DFT results

| Compound | Space group | System | Functional | Remark | Result |
|---|---|---|---|---|---|
| CaPt2GaPb | P4/nmm | -1.6% biaxial strain in the (001) plane | PBEsol | doubtful | energy relative to the unstrained cell 2.891 meV/atom |
| tetragonal MgFePd6 | #123 | -1% (001) biaxial strain | EAM (force field) | - | energy relative to the unstrained cell 1.219 meV/atom; mean in-plane stress, positive in tension -1.351 GPa |